Calculated properties

GaAl7N8 in Cm, Sn on Ga's site, an ordered alloy, with the pure elements as reservoirs by hybrid DFT (HSE06) (remark: not checked against measurements) -> formation energy with Fermi level in mid gap 2.27 eV, most stable charge with Fermi level in mid gap 1 e, formation energy with Fermi level at valence band top (charge +1) -0.34 eV, formation energy with Fermi level at valence band top (charge -1) 8.63 eV
alpha-quartz SiO2 in P3_221, native O interstitial, minimum-energy configuration at every charge state by DD-r2SCAN (remark: not checked against measurements) -> transition level above valence band (0/-1) 5.80 eV, pressure coefficient of the transition level's height above the valence band (0/-1) -40 meV/GPa, pressure coefficient of the transition level's depth below the conduction band (0/-1) 169 meV/GPa
a-Si3N4 surface at coverages of 4.3 nm⁻² for F and 4.3 nm⁻² for NH, reaction N-H* + MoF6 → N-MoF5* + HF, cell footprint 1.16 nm², gas pressure set to 10 Pa by transition-state theory on rev-vdW-DF2//r2SCAN+rVV10 (remark: not checked against measurements; its edge-sharing tetrahedra may be unusually reactive; one patch of a glass that a learned potential made; the slab has a lower form; with estimated vibrations) -> Arrhenius activation energy of desorption of the gaseous product (250 °C) 0.33 eV, log10 of the rate constant of desorption of the gaseous product in s⁻¹ (250 °C) 13.0
gas-phase dissociative ionization e⁻ + GaMe(NCO) → GaMe + NCO⁺ + 2 e⁻ by ωB97M-V//ωB97X-D3(BJ) (remark: not checked against measurements) -> thermochemical threshold energy at 0 K 14.47 eV